Calculated properties

[r2SCAN on r2SCAN+rVV10 geometries] clean GaN(101̄0), surface Ga atom (bonded to 3 N, and to Cl of the adsorbate; 0.2 Å below the adsorbate-free surface's top heavy atom) beside intact adsorbed Cl2, surface coverage 1.01 nm⁻² (remark: at best metastable, as a reacted form is lower): Q_Bader of Ga (ground state) = 1.60 e, Ga Bader charge (core-hole state, incl. hole charge) = 1.88 e
[r²SCAN] zincblende gallium phosphide (F4̄3m), O_P-N_P complex, charge -1, atom: Ga with 1 O at 2.02 Å, 2 P at 2.43 to 2.46 Å and 1 Ga at 2.62 Å, 2.0 Å from the defect: QTAIM atomic charge of Ga in the ground state = 0.85 e, Bader charge difference Δq of Ga (defective minus pristine crystal) = 0.05 e
[r²SCAN] monoclinic gallium oxide, Hf_Ga-C_O complex, charge state -1, Ga site with 6 O neighbours at 1.94–2.08 Å and O site with 4 Ga neighbours at 1.87–2.08 Å: Ga Bader charge (one atom, 2.6 Å from the defect center) = 1.68 e, average Bader charge of 3 O atoms 3.1 Å from the defect center = -1.31 e, average Bader charge of 2 O atoms 3.2 Å from the defect center = -1.32 e, average Bader charge of 2 O atoms 3.8 Å from the defect center = -1.31 e, O Bader charge (one atom, 4.0 Å from the defect center) = -1.31 e